Sn$_4$AuPd$_3$Ba$_2$ in P-4m2
functional: r2SCAN
Pd–Sn nearest-neighbor distance: 2.74 Å
Au–Sn nearest-neighbor distance: 2.75 Å
Ba–Pd nearest-neighbor distance: 3.60 Å

Zn$_3$Hf$_3$C in Fd-3m
functional: r2SCAN
Hf 5d partial density of states at the Fermi level per eV per Hf atom: 1.04
Zn 3d partial density of states at the Fermi level per eV per Zn atom: 0.017
C 2p partial density of states at the Fermi level per eV per C atom: 0.056

NaBaSc(BO3)2 in R-3
functional: HSE06
calculated minimum vertical gap between the valence and conduction bands: 5.83 eV
calculated electronic band gap E$_g$ with SOC included: 5.83 eV

K2RhBr2Cl4 in I4/mmm
functional: r2SCAN+rVV10
maximum ρλ over the transport axes: 60.9 ×10⁻¹⁶ Ω m²
spin polarisation of the current: -100 %

Mg2RuGa3 in P63/mmc
functional: r2SCAN
average QTAIM atomic volume of Mg: 6.4 Å^3
average QTAIM atomic volume of Ru: 26.6 Å^3
average QTAIM atomic volume of Ga: 19.9 Å^3

Ir$_3$CoBa$_2$O$_{12}$ in C2/m
functional: r2SCAN+U
Co–O nearest-neighbor distance: 1.85 Å
Ir–O nearest-neighbor distance: 1.88 Å
Ba–O nearest-neighbor distance: 2.83 Å

IrCo$_8$ in I4/mmm
functional: r2SCAN
E$_{form}$: 0.01 eV per atom

AlIr$_2$Co$_2$Mn$_2$Si in P-4m2
functional: r2SCAN
DOS at the Fermi level (SOC included): 0.32 per eV per atom
atomisation energy per atom including spin-orbit effects: 5.18 eV per atom

SnCuCoHf in F-43m
functional: r2SCAN
distance to the convex hull: 110 meV atom⁻¹
cohesive energy (E$_{coh}$): 4.77 eV per atom
calculated density: 11.31 g/cm^3
formation enthalpy with spin-orbit coupling: -0.213 eV per atom

ScSnTe3 in P21/m
functional: r2SCAN+rVV10
real dielectric function ε$_1$(633 nm): 13
imaginary part of the relative permittivity at 633 nm: 9.5

SrCuInS3 in P21/m
functional: r2SCAN
electric field gradient V$_{zz}$ at Sr: 1.88 ×10²¹ V/m²
EFG asymmetry parameter η at the Sr site: 0.98
magnitude of the Sr quadrupole coupling constant: 13.8 MHz
highest-frequency Sr NQR line: 2.12 MHz
electric field gradient V$_{zz}$ at Cu: 1.12 ×10²¹ V/m²
EFG asymmetry parameter η at the Cu site: 0.80

BiIrTi in F-43m
functional: r2SCAN
calculated minimum vertical gap between the valence and conduction bands: 0.93 eV
calculated electronic band gap E$_g$ with SOC included: 0.86 eV